First-principles data

- Y12Co6Pb (Im-3, no. 204): r²SCAN nearest neighbours (Co–Co) 2.15 Å, nearest neighbours (Y–Co) 2.71 Å, nearest neighbours (Y–Pb) 3.50 Å
- Ba2Pd4AgSb3 (P-4m2, no. 115): r²SCAN nearest neighbours (Pd–Sb) 2.68 Å, nearest neighbours (Pd–Ag) 2.72 Å, nearest neighbours (Ba–Ag) 3.56 Å
- AgNpCl6 (C2/m, no. 12): r2SCAN+rVV10 nearest neighbours (Np–Cl) 2.51 Å, nearest neighbours (Ag–Cl) 2.65 Å
- HfCoRhGa (F-43m): r²SCAN nearest neighbours (Co–Ga) 2.67 Å, nearest neighbours (Hf–Co) 2.67 Å, nearest neighbours (Rh–Ga) 2.67 Å
- Pd2NbGa (P4/mmm): r²SCAN nearest neighbours (Pd–Ga) 2.62 Å, nearest neighbours (Nb–Nb) 2.87 Å
- Ag6Au3Sn (P21/m, no. 11): r²SCAN nearest neighbours (Ag–Ag) 2.86 Å, nearest neighbours (Ag–Au) 2.88 Å, nearest neighbours (Ag–Sn) 2.90 Å
- Y3BiSb2 (Immm, no. 71): r2SCAN+rVV10 nearest neighbours (Y–Sb) 3.09 Å, nearest neighbours (Y–Bi) 3.11 Å
- BaCu3Zn2 (P6/mmm): r²SCAN nearest neighbours (Cu–Zn) 2.54 Å, nearest neighbours (Ba–Zn) 3.25 Å